First-principles data

## hydroxylated wurtzite ZnO(0001) with 5.6 bridging OH/nm², reaction O-H* + InEt3 → O-InEt2* + C2H6 (first ligand exchange), 1.08 nm² cell
ωB97M-V//r2SCAN+rVV10 results
remark: r2SCAN+rVV10 missed its lab check on barriers; the polar slab has an unscreened field
barrier height with respect to an intermediate: 0.92 eV
ΔE‡ measured from the infinitely separated reactants: -1.13 eV
backward barrier from the adsorbed products: 1.33 eV

## non-crystalline In–Ga–Zn oxide with [In]:[Ga]:[Zn] = 2:3:1, O atom (neighbours Ga at 1.86 Å (which has 4 O), Zn at 1.93 Å (4 O), In at 2.11 Å (4 O); 2.98 Å from the defect) at an O vacancy (charge +1; the missing O was bonded to 1 In and 2 Ga; nearest metals Ga at 1.8 Å, In at 1.9 Å, Ga at 2.8 Å, Ga at 3.2 Å and Ga at 3.6 Å)
HSE06 on r2SCAN geometries results
remark: a learned potential made the glass; this form is never the stable one in HSE06
integrated s spin density within the atom's PAW sphere: 0.006 electrons
p component of the local spin magnetization in the PAW sphere: 0.058 electrons

## clean TiN (100) facet, reaction [C4H4N]* + Ru(tmm)(CO)3 → [C4H4N]Ru(tmm)(CO)2* + CO (Ru(tmm)(CO)3 = tricarbonyl(trimethylenemethane)ruthenium) at a full inhibitor layer of pyrrole (bound by pyrrole → C4H4N* + ½ H2; 3.9 per nm²), less one molecule per cell,, 1.78 nm² cell, gas at 10 Pa
transition-state theory on rev-vdW-DF2//r2SCAN+rVV10 results
remark: not checked against measurements; an unconfirmed saddle; with estimated vibrations
Arrhenius activation energy referenced to the adsorbed state at 250 °C: 1.73 eV
log10[k(250 °C)/s⁻¹] for the adsorbed precursor state reacting: -3.6
base-10 logarithm of the reverse rate coefficient in s⁻¹ at 250 °C: 11.0
log10 of the reactive sticking probability at 250 °C: -13.0

## ordered Hf0.5Zr0.5O2 (Pc, no. 7), substitutional carbon on the oxygen site, polar orthorhombic phase, Hf and Zr in alternate (001) planes, charge +3, spin 1/2, on the O site with 2 Hf and 2 Zr at a mean 2.19 Å, about C1 symmetry, nucleus: Hf with 7 O at 2.04 to 2.27 Å, 4.8 Å from the atom with the most spin
hybrid DFT (HSE06) results
Voronoi spin population of the atom: 0.003 electrons
Nd↑ − Nd↓ in the atom's PAW sphere: 0.003 electrons

## gaseous AlH3(py), name: trihydrido(pyridine)aluminium
binary-encounter-Bethe (BEB) theory on Hartree-Fock orbitals with an ωB97M-V threshold results
remark: not checked against measurements
σ_max (total electron-impact ionization): 15.7 Å²
electron energy at which the ionization cross section peaks: 70 eV

## Al (Fm-3m)
TASK results
remark: not checked against measurements
ρλ at constant λ: 6.06 ×10⁻¹⁶ Ω m²

## Zn at the Σ11 (332)[1-10] symmetric tilt grain boundary in bcc Mo, one solute atom per 0.93 nm²
RPBE results
remark: the same calculation in r2SCAN missed its lab check
segregation energy at the most stable site, relative to a substitutional site in bulk Mo (negative = favorable segregation): -0.48 eV

## one H2O molecule + free-standing holey graphene (six-atom ring vacancy, 6 rim atoms each decorated with a single H), at the transition state for passing through
r2SCAN+rVV10 results
longest O-H bond length in the molecule: 0.966 Å
pore dilation (average lateral displacement of the closest sheet atoms away from the guest species): 0.06 Å
displacement of the most displaced sheet atom: 0.90 Å
distortion energy of the sheet: 0.41 eV
net spin magnetisation: 0.00 μ_B

## gas-phase dissociative ionization e⁻ + LaCl2(NHMe) → LaCl(NHMe) + Cl⁺ + 2 e⁻
r2SCAN-D4//ωB97X-D3(BJ) results
remark: not checked against measurements
0 K thermochemical threshold energy: 18.40 eV

## free-standing β-Ga2O3 (-201) slab (C2/m phase) with 6 cation layers, indexed on a 12.2 × 3.0 × 5.8 Å cell, in-plane lattice relaxed, with areas as cut, bare
r2SCAN+rVV10 results
remark: not checked against measurements; the k-mesh can miss a band edge
two-surface average ionization energy (IE): 7.98 eV
χ (mean of both faces): 5.10 eV
computed bandgap (counting any surface states): 2.88 eV

## Zr-doped wurtzite AlN with Zr on 6.25% of cation sites and charge-compensating vacancies on 2.08% of cation sites, (0001) film at -3% biaxial strain, one quasi-random Al44Zr3N48 cell, single domain
DFT (PBEsol) results
remark: the same calculation in r2SCAN+rVV10 missed its lab check
d33,f along the film normal: 6.08 pm/V

## CoSi2 (Fm-3m), W migration by the vacancy mechanism, on Co's site, paired with a vacancy of Co
RPBE on r2SCAN geometries results
remark: not checked against measurements
impurity–vacancy binding energy (positive if attractive): 0.82 eV